Calculated properties

one Cs atom on substrate-free monolayer 1H-MoSe₂ with a Mo-centred vacancy including three of its first-shell Se atoms (cut from the top face), landing site when arriving from above; r²SCAN+rVV10; Bader charge of Cs 0.86 e; Hirshfeld moment on Cs 0.01 μ_B; total magnetic moment 1 μ_B; closest Cs–Se distance 3.64 Å; closest Cs–Mo distance 4.09 Å